First-principles data

We ran r2SCAN with HSE06's shift on amorphous Ta43Zr43Ti14 oxide (remark: a learned potential made the glass) and found that its calculated Tauc gap is 4.39 eV and its refractive index at 633 nm is 2.174.
We ran r2SCAN with HSE06's shift on a-BiZrTaOx (Bi:Zr:Ta = 53:38:9) (remark: a learned potential made the glass) and found that its calculated Tauc gap is 3.37 eV and its refractive index at 633 nm is 2.313.
When amorphous Ta79La21 oxide is calculated with r2SCAN with HSE06's shift (remark: a learned potential made the glass), the calculated Tauc gap is 4.87 eV and the refractive index at 633 nm is 2.082.
When a-SiCaZrOx (Si:Ca:Zr = 62:29:9) is calculated with r2SCAN with HSE06's shift (remark: a learned potential made the glass), the calculated Tauc gap is 6.00 eV and the refractive index at 633 nm is 1.616.
We ran r2SCAN with HSE06's shift on a-InSiOx (In:Si = 80:20) (remark: a learned potential made the glass) and found that its calculated Tauc gap is 2.49 eV and its refractive index at 633 nm is 1.990.
When amorphous Si42Zn29Ge17Al12 oxide is calculated with r2SCAN with HSE06's shift (remark: a learned potential made the glass), the calculated Tauc gap is 4.39 eV and the refractive index at 633 nm is 1.631.
When a-YNbLaOx (Y:Nb:La = 62:22:16) is calculated with r2SCAN with HSE06's shift (remark: a learned potential made the glass), the calculated Tauc gap is 4.50 eV and the refractive index at 633 nm is 2.068.
When amorphous Na34Si34Al32 oxide is calculated with r2SCAN with HSE06's shift (remark: a learned potential made the glass), the calculated Tauc gap is 5.67 eV and the refractive index at 633 nm is 1.513.